First-principles data

According to mBEEF, YTiNO2 in I212121 has a hole eff. mass (directional harmonic avg.) of 0.883 mₑ.